Computed values

Crystal; Space group; System; Method; Remark; ΔE_sub [eV]
Mg3 S2 Se5 Zn4; R3m, rhombohedral; arsenic substitutional on sulfur (next to 4 Zn), 1 in 6; HSE06; -; 2.46
Ge8 Ni3 Pd1 Pt4; Cm, monoclinic; copper substitutional on nickel (site 3 of 3), 1 in 6; PBEsol; -; 0.97
Hf1 Mg1 Zn2; Fm-3m, cubic; indium substitutional on zinc, 1 in 16; PBEsol; -; 0.54
In4Ga3Sb7; R3; Te substituting for Sb (site 2 of 3), 1 in 14; PBEsol; doubtful; -0.16